Task: estimate the DFT (r2SCAN) result for Ac2MgGeO6 (space group P4/mmm).
Answer: Ge–O nearest-neighbor distance 1.86 Å, Mg–O nearest-neighbor distance 1.99 Å and Ac–O nearest-neighbor distance 2.78 Å

Task: estimate the r²SCAN+rVV10 result for Ba$_2$CeHgSe$_5$ (space group #36).
Answer: Hg–Se nearest-neighbor distance 2.55 Å, Ce–Se nearest-neighbor distance 2.79 Å and Ba–Se nearest-neighbor distance 3.22 Å

Q: What does r²SCAN+rVV10 give for Fr$_2$SnPoS$_2$ (space group #12)?
A: The Sn–S nearest-neighbor distance is 2.35 Å, the Sn–Po nearest-neighbor distance is 2.78 Å and the Fr–S nearest-neighbor distance is 3.47 Å.

Q: What does DFT (r2SCAN) give for Sc$_3$RuAu$_2$ (space group #123)?
A: The Sc–Ru nearest-neighbor distance is 2.78 Å and the Sc–Au nearest-neighbor distance is 2.92 Å.

Q: What does DFT (r2SCAN) give for BaMgPtGe$_2$ (space group #119)?
A: The Mg–Ge nearest-neighbor distance is 2.64 Å, the Pt–Ge nearest-neighbor distance is 2.64 Å and the Ba–Ge nearest-neighbor distance is 3.43 Å.

Task: estimate the r²SCAN+U result for In$_3$CrO$_6$ (space group #14).
Answer: Cr–O nearest-neighbor distance 1.96 Å and In–O nearest-neighbor distance 2.11 Å

Q: What does DFT (r2SCAN) give for Li$_6$HgSn (space group #166)?
A: The NN Li–Li separation is 2.66 Å, the Li–Hg nearest-neighbor distance is 2.81 Å and the Li–Sn nearest-neighbor distance is 2.84 Å.

Q: What does DFT (r2SCAN) give for PtHg$_4$ (space group #229)?
A: The Pt–Hg nearest-neighbor distance is 2.72 Å.